At the r²SCAN-D4//ωB97X-D3(BJ) level, gaseous TaHCl⁻ (triplet, anion of: chlorohydridotantalum) (remark: the singlet is spin-contaminated, so the true gap is probably about twice this; a ground state's spin is unsure) shows a singlet–triplet electronic energy gap (ES − ET) of -0.01 eV.

According to ωB97M-V/SMD//B3LYP-D4, the second transition state in the aqueous cleavage of the Al-O bond of Al(OH)2(H2O)-OSi(OH)3 (a cluster model of a silicate of Al) by H2PO4⁻ (3 further explicit waters, etchant at 1 mol/L, a path on which the metal first binds the new group; at this point: H transfer) has a Wiberg bond index (WBI) for the Al-O bond to the departing group of 0.38, an IAO charge on the central Al atom of 1.49 e and a partial charge on the leaving oxygen from intrinsic atomic orbital analysis of -0.94 e.

At the r²SCAN+rVV10 on rev-vdW-DF2 geometries level, an ordered monolayer of the thiol C8H18S (R-SH → RS* + H*, R = octyl, H* on a surface anion) on clean Cu2O(111) surface (remark: not checked against measurements; a non-stoichiometric surface may be more stable; a small difference, which magnifies errors; at one density or more, the molecules pull a cation off the surface, and may etch it; at one density or more, includes a rearrangement of the surface) shows an energy change per molecule added on taking the packing density from 3.23 to 4.84 per nm² (negative if energy is released) of -2.3 eV.

At the DLPNO-CCSD(T)/CBS//B3LYP-D4 plus ωB97M-V/SMD solvation level, Si-Si scission by HF(aq) (Si model cluster: Si(OH)3-SiH3) (associative pathway, 2 additional explicit waters, etchant concentration 1 mol/L) (remark: this method missed its lab check) shows a Gibbs free energy barrier at 25 °C (largest rise from the reactants or any preceding minimum) of 95.5 kJ/mol and a per-bond log10 TST rate (rate in s⁻¹) for 1 M etchant at T = 25 °C of -3.9.

According to HISS, the N_O defect in a-In-Ga-Zn-O with a cation ratio of In:Ga:Zn = 5:1:3 (at an O site with original Zn–O bonds of 1.91 and 1.98 Å and In–O bonds of 2.16 and 2.23 Å) (remark: a learned potential made the glass; not checked against measurements, and a related check on crystals missed; one site in one model) has a ΔE for filling V_O with ½N2 (q = 0 → -1, EF = E_CBM, negative if favorable) of -0.69 eV and a ΔE for filling V_O with ½N2 (q = +2 → -1, EF = E_CBM, negative if favorable) of -0.73 eV.

At the CCSD(T)//ωB97X-D3(BJ) level, the gas-phase dissociative ionization e⁻ + Mg(NH2)(OiPr) → Mg(NH2)⁺ + OiPr + 2 e⁻ (remark: not checked against measurements) shows a thermodynamic threshold (T = 0 K) of 11.39 eV.

According to LAK with a full core hole on r²SCAN geometries, an O atom (neighbours Ga at 1.85 Å (which has 4 O), Ga at 1.89 Å (4 O), Ga at 1.91 Å (5 O)) in amorphous 1:2:1 indium-gallium-zinc oxide (pristine structure from quench run 1, 1 eV line broadening, absolute energy scale set by the measured peak of ZnO) (remark: not checked against measurements; a learned potential made the glass) has an O K-edge XANES peak height (absolute cross section, peak 1 of 2) of 1.04 Mb and a σ_peak (O K-edge, 2nd of 2 peaks) of 1.19 Mb.

According to RPBE, a 6-atom Rh cluster on the bare RuO2(110) surface (unreacted on the surface) (remark: the same calculation in r2SCAN+rVV10 missed its lab check; the slab's magnetism may be an artefact) has an energy of the heaped or upright form less the flat-lying form of -0.41 eV.